WC gives Zr2Au2AlGa (P-4m2) a calculated electronic band gap of 0.49 eV.